formula  method  remark  hop frequency per pathway along the bottom of the step at 25 °C [s⁻¹]  hop frequency per pathway along the bottom of the step at 100 °C [s⁻¹]  hop frequency per pathway along the bottom of the step at 250 °C [s⁻¹]  hop frequency per pathway along the bottom of the step at 400 °C [s⁻¹]
adsorbed Al monomer at a type-B step (triangular microfacet) on Pd(111)  transition-state theory on RPBE with PBEsol's prefactor  the same calculation in r2SCAN+rVV10 missed its lab check on barriers; the adatom is metastable, as it's lower once it enters or rearranges the surface; the slab's magnetism may be an artefact  8.6e+07  7.3e+08  8.3e+09  3.2e+10